InGaAs2 (space group P3m1) by HSE06 hybrid DFT -> calculated smallest valence-to-conduction band gap at the same k-point 0.194 eV [measured: Ga0.5In0.5As (alloy, F-43m): band gap 0.75 eV]
cubic ordered Zn0.25Cd0.75Te (space group P-43m), neutral lithium at an interstitial site (Li_i), 32-atom cell by DFT-LDA -> maximum displacement of a host atom from its unrelaxed position 0.060 Å
InGaAl2SeS5 (space group Pm) by PET-OMat-S (machine-learned potential) -> highest phonon frequency at q = 0 for the cell used in the calculation 502.9 cm-1, ΔE_mix vs. Pm InGaAl2Se6 and Pm InGaAl2S6 8.459 meV/atom
HfO2 (space group P42/nmc), (100) surface, 5.3 Å film by PBE0@PBE -> electron affinity (EA) 1.24 eV [measured: HfO2 (phase not stated): electron affinity 2.7 eV]